| compound | symmetry | functional | ΔHf [eV atom⁻¹] |
|---|---|---|---|
| BePt₂SiZr₂ | Pmc2₁, No. 26 | r2SCAN | -1.07 |